- La3RuAl3Sn2 [P-62m]: r2SCAN electrons per atom (filled shells, La 5d) 2.2, band centre from the Fermi level (filled shells, La 5d) -2.16 eV, electrons per atom (filled shells, La 4f) 0.2, band centre from the Fermi level (filled shells, La 4f) -1.57 eV, electrons per atom (filled shells, Ru 4d) 7.4, band centre from the Fermi level (filled shells, Ru 4d) -1.95 eV
- Li3Sr2C6O6N6F [P6_3/m]: r2SCAN energy above hull 2 meV/atom, cohesive energy 5.66 eV/atom, density 3.14 g/cm³
- Ta2PdPt9 [P4/mmm]: r2SCAN electrons per atom (filled shells, Ta 5d) 3.8, band centre from the Fermi level (filled shells, Ta 5d) -4.20 eV, electrons per atom (filled shells, Pd 4d) 9.3, band centre from the Fermi level (filled shells, Pd 4d) -2.38 eV, electrons per atom (filled shells, Pt 5d) 8.9, band centre from the Fermi level (filled shells, Pt 5d) -3.84 eV
- PdPt6Sb [P4/mmm]: r2SCAN reflectance (450 nm) 60 %, reflectance (550 nm) 64 %, reflectance (633 nm) 66 %, reflectance (650 nm) 66 %